crystal; symmetry; case; method; remark; result
N + Hf system (two neutral atoms in free space); -; lowest-lying state found, taken as positive with the positive pole at Hf; scalar-relativistic r2SCAN; -; "dipole moment at R = 0.5 Å -1.23 D; dipole moment at R = 0.6 Å -0.58 D; dipole moment at R = 0.7 Å 0.21 D; dipole moment at R = 0.8 Å 1.15 D; dipole moment at R = 0.9 Å 0.74 D; dipole moment at R = 1 Å -2.04 D"
adsorbed BHI on Cu(111); -; -; rev-vdW-DF2; "this method missed its lab check; some starts fell apart, so it may be short-lived"; formation energy referenced to gas-phase BH₃, HI and H₂ -1.63 eV
amorphous oxide of Ga and Zn in the atomic ratio 1:5; -; O atom (bonded to 1 Ga and 3 Zn at 1.86 to 2.14 Å), defect-free quenched configuration #2; r2SCAN with semicore states; "such values missed their lab check; a learned potential made the glass; the sign means little, as η is near 1"; nuclear quadrupole coupling constant C_Q of ¹⁷O 2.95 MHz
gaseous Ir(C5Me5)(CO); -; name: carbonyl(pentamethylcyclopentadienyl)iridium; binary-encounter-Bethe (BEB) theory on Hartree-Fock orbitals with an ωB97M-V threshold; "not checked against measurements; Hartree-Fock's electronic state may differ from DFT's; a ground state's spin is unsure"; "total electron-impact ionization cross section at 50 eV 29.5 Å²; total electron-impact ionization cross section at 70 eV 31.5 Å²; total electron-impact ionization cross section at 100 eV 30.9 Å²; total electron-impact ionization cross section at 200 eV 24.8 Å²; total electron-impact ionization cross section at 500 eV 14.7 Å²; total electron-impact ionization cross section at 1000 eV 8.95 Å²"
amorphous InGaZnO₄ (a-InGaZnO₄); -; "Ga atom (bonded to 4 O; 3.42 Å from the defect) at an O vacancy (charge +2; the missing O was bonded to 1 In and 3 Zn; nearest metals Zn at 2.0 Å, Zn at 2.1 Å, In at 2.3 Å, Zn at 2.6 Å and In at 3.2 Å)"; LAK on r2SCAN geometries; "such values missed their lab check; a learned potential made the glass"; gallium-71 quadrupolar coupling C_Q -18.9 MHz
gas-phase dissociative electron attachment e⁻ + IrCp(PF3) → Ir(PF3)⁻ + Cp; -; -; ωB97M-V//ωB97X-D3(BJ); "not checked against measurements; a ground state's spin is unsure"; thermochemical threshold E_th(0 K) 2.31 eV
the aqueous cleavage of the Si-N bond of Si(OH)3-NH2 (a cluster model of silicon nitride) by F⁻; -; 2 further explicit waters, etchant at 1 mol/L, associative path; ωB97M-V/C-PCM//B3LYP-D4; this method missed its lab check; "Gibbs energy change ΔG for forming the prereaction complex from the separated reactants at 25 °C 2.3 kJ/mol; relative Gibbs energy of TS1 (Si-F formation, 25 °C, separated reactants taken as zero) 35.4 kJ/mol; free-energy difference at 25 °C (first intermediate, an adduct, minus separated reactants) 17.2 kJ/mol; TS2 free energy referenced to the free reactants (H-transfer step, T = 25 °C) 35.8 kJ/mol; Gibbs energy ΔG of the 2nd intermediate (addition complex) relative to the infinitely separated reactants at 25 °C 26.3 kJ/mol; relative Gibbs energy of intermediate 3 (adduct, 25 °C, separated reactants = 0) 13.2 kJ/mol"
bare W(110) as against amorphous SiO₂ with 4.1 × 10¹⁴ OH/cm²; -; "initial uptake of trichloro(cyclopentadienyl)hafnium after the inhibitor acetic acid (100 Pa; a full layer wherever it stays), precursor pressure at the surface 10 Pa"; transition-state theory on rev-vdW-DF2//r2SCAN+rVV10 (no better than guessing on published processes); "this method missed its lab check on sticking probabilities; first steps on ideal surfaces, not a film's selectivity; one patch of a glass that a learned potential made; the limits are for a further step that takes 1 s or no time; the slab has a lower form; this approach missed its lab check on selectivity; uptake on SiO2 may be too high; uptake on W(110) is rough"; "lower bound on the base-10 logarithm of the uptake rate on W(110) relative to SiO₂ at 150 °C -23.8; upper bound on log10 of the uptake-rate ratio, W(110) to SiO₂, at 150 °C -17.1"
bare alpha-Al₂O₃(0001); -; reaction Al(acac)2* + Hacac(g) → Al(acac)3* + H* (on O) at a top Al atom (originally bonded to 3 O), 1.37 nm² surface cell; r2SCAN+rVV10; "not checked against measurements; a state may be metastable; crowded by its periodic images"; ΔE_rxn for the ligand-uptake step -2.12 eV
gas-phase reaction Al(N(CH3)2)2(Me-amd) → Al(CH3NCH2)(N(CH3)2)(Me-amd) + H; -; Me-amd: N,N'-dimethylacetamidinate; a collision-limit estimate on r2SCAN-D4//PBE0-D3(BJ) with Lindemann falloff; not checked against measurements; log10 of an upper bound on the rate constant in s⁻¹ at 300 °C, in 100 Pa of N₂ -14.5
gaseous Fe(CO)3(N2)⁺; -; quartet, cation of: tricarbonyl(dinitrogen)iron; ωB97M-V//ωB97X-D3(BJ); a ground state's spin is unsure; electronic spin-state splitting E_doublet − E_quartet 0.23 eV
OH- and NH-terminated β-Si₃N₄(0001) (6.0 OH/nm², 6.0 NH/nm²); -; reaction OH* + aniline → NHPh* + H2O, cell footprint 1.50 nm², gas pressure set to 10 Pa; transition-state theory on rev-vdW-DF2//r2SCAN+rVV10; "not checked against measurements; the slab has a lower form"; "Arrhenius-form activation energy for release of the gaseous product from the surface at 250 °C 0.35 eV; lg(k_des/s⁻¹) for gaseous product desorption, T = 250 °C 11.8"
4H-silicon carbide; P6₃mc; phosphorus–oxygen complex (P_Si–Oᵢ), 4H polytype, charge 0, spin 1/2, on the hexagonal site of Si, about Cs symmetry, nucleus: Si with 4 C at 1.88 to 1.90 Å, 2.71 Å from the atom with the most spin, mean of 2 alike; HSE; "this charge is never the stable one; the isotropic part lacks core polarization"; "A_iso(²⁹Si) -30.2 MHz; axial component b of the ²⁹Si hyperfine tensor (A∥ = a + 2b) -0.80 MHz"
amorphous oxide of In and Zn in the atomic ratio 1:2; -; "O atom (bonded to 2 In and 2 Zn; to 2 In and 1 Zn without the defect; 3.24 Å from the defect) at interstitial H (charge -1; as a hydroxyl; nearest metals In at 2.6 Å, Zn at 2.7 Å, In at 2.8 Å, Zn at 2.8 Å and Zn at 2.9 Å)"; r²SCAN; "not checked against measurements; a learned potential made the glass; metals trap two of the electrons, and in HSE06 such forms are almost never as stable as charge +1; includes a lasting rearrangement of the glass; without the cell's charged background, about 0.2 eV higher per unit of positive charge; with the core hole its sign may differ"; "initial-state contribution to the O 1s binding energy shift from the average over O atoms in the defect-free film -0.28 eV; initial-state ΔBE(O 1s) vs. the same atom without the defect 0.34 eV"
amorphous SiO₂ slab bearing 4.1 OH per square nanometer of surface; -; "band of the Si-O stretch of O bonded to Hf and Si (mixed with the antisymmetric Hf-O stretch of O bonded to Hf and Si; the 2nd highest in wavenumber of 3 such; one mode per cell) at the reacting site after the step O-H* + (O)2HfCl2* → (O)3HfCl* + HCl (earlier: HfCl4 binds at O-H and loses Cl as HCl, then the grafted group loses Cl as HCl to another O-H), cell area 1.5 nm²"; r2SCAN+rVV10; "one small patch, and a learned potential made the glass; the product may have lower forms"; "mean length of the bonds involved in the stretch 1.611 angstrom; Cartesian force constant of the bonded pair projected onto the bond axis 25.9 eV/Å²; fraction of the band's vibrational character from the assigned motion 65 %"
the gas-phase ion-pair formation e⁻ + PHBr → PBr⁺ + H⁻ + e⁻; -; -; ωB97M-V//ωB97X-D3(BJ); not checked against measurements; thermochemical threshold E_th(0 K) 11.18 eV